When Y2ZnIn (P4/mmm) is calculated with r2SCAN meta-GGA, the volume is 24 Å³/atom.

We ran SCAN+rVV10 on Ni$_{2}$Sn (P4/nmm, no. 129) and found that its volume is 14 Å³/atom.

When Ti2TaIr (P42/mmc) is calculated with HSE06 hybrid DFT, the volume is 16 Å³/atom.

When Ga$_{4}$Al$_{4}$TeSe$_{7}$ (P3m1, no. 156) ([11$\bar{2}$0] axis strained uniaxially by -2%) is calculated with r2SCAN+D3(BJ), the volume is 25 Å³/atom.

We ran SevenNet-0 (machine-learned potential) on AgAcPH (P4/nmm, no. 129) and found that its volume is 19 Å³/atom.

When Ge3Si2C (P3m1) (+1.6% biaxial strain in the (11-20) plane) is calculated with DFT (PBEsol), the volume is 18 Å³/atom.

When Cs2GeCl5I (I4mm) (+1.5% biaxial strain in the (110) plane) is calculated with r2SCAN+D3(BJ), the volume is 33 Å³/atom.

We ran DFT (PBEsol) on γ′-Ni3Al (Pm-3m) (+1.6% biaxial strain in the (001) plane) and found that its volume is 11 Å³/atom.

When HfMo$_{2}$Si$_{6}$ (C222, no. 21) is calculated with MS1, the volume is 14 Å³/atom.

We ran HSE06 hybrid DFT on HfTiAg$_{2}$ (P4mm, no. 99) and found that its volume is 18 Å³/atom.

We ran r2SCAN meta-GGA on Cs$_{4}$GaI$_{5}$ (I4, no. 79) and found that its volume is 55 Å³/atom.

When Fe$_{2}$PdAl$_{3}$ (P$\bar{3}$m1, no. 164) is calculated with HISS (remark: doubtful: a missing or small moment may come from starting with too little spin, or none), the volume is 12 Å³/atom.